Computed values

Compound & Symmetry & Case & Theory & Remark & ΔE_sub [eV] \\
\hline
B2 PdMn & - & nickel-on-palladium substitution (NiPd), substitution level 1/16 & DFT (LDA) & doubtful: it includes the strain energy of another functional's geometry & 0.45 \\
tetragonal Zn4Cu3Ru & P4/mmm, #123 & aluminum-on-zinc substitution (AlZn), substitution level 1/16 & r2SCAN+SOC & doubtful: it includes the strain energy of another functional's geometry & -0.52 \\
orthorhombic Sn2CuNi & Pmma, #51 & lithium-on-nickel substitution (LiNi), substitution level 1/8 & GAM & doubtful: it includes the strain energy of another functional's geometry & 0.15 \\
Co2Si & Pnma & Ge substituting for Co (site 1 of 2), 1 in 16 & DFT-r2SCAN & doubtful: it includes the strain energy of another functional's geometry & 1.23 \\
WAs2 & C2/m & Li substituting for W, 1 in 12 & PET-MAD-S 1.6 (machine-learned potential) & - & -0.48 \\
4Hb-TaSe2 & - & indium-on-tantalum substitution (InTa) (site 1 of 2), substitution level 1/16 & HSE06+D3(BJ) & doubtful: the cells may differ in a second way, such as a distortion that only some of them made, so their differences needn't come from the stated change & 2.29 \\
hexagonal AlGaScN3 & P63mc, #186 & phosphorus-on-nitrogen substitution (PN) (next to 3 Al and 1 Sc), substitution level 1/18 & SevenNet-0 (machine-learned potential) & - & 1.85 \\
Pd3Pb2Se2 & R-3m & Sn substituting for Pb (6-fold site), 1 in 8 & DFT-HSE06 & doubtful: it includes the strain energy of another functional's geometry & 0.10 \\
rock-salt InAs & Fm-3m & Sb substituting for In, 1 in 27 & PET-OMat-S (machine-learned potential) & - & 0.08 \\
1T-VS2 & - & scandium-on-vanadium substitution (Sc_{V}), substitution level 1/9 & MACE-MPA-0 (machine-learned potential) & doubtful: it includes the strain energy of another functional's geometry & -1.51 \\
tetragonal Ir8Mn & I4/mmm, #139 & iron-on-iridium substitution (FeIr) (next to 10 Ir and 2 Mn), substitution level 1/24 & DFT-HSE06 & doubtful: it includes the strain energy of another functional's geometry & -0.05 \\
hexagonal Pb3InZr5 & P63/mcm, #193 & germanium-on-indium substitution (GeIn), substitution level 1/4 & r2SCAN+rVV10 & doubtful: it includes the strain energy of another functional's geometry & -1.41 \\